Computed values

At the LDA level, Mg<sub>2</sub>Cd<sub>4</sub>S<sub>4</sub>TeSe in Cm (remark: doubtful: it includes the strain energy of another functional's geometry) shows a mixing enthalpy with respect to P3m1 MgCd<sub>2</sub>S<sub>2</sub>Te and P3m1 MgCd<sub>2</sub>S<sub>2</sub>Se of 1.793 meV atom⁻¹.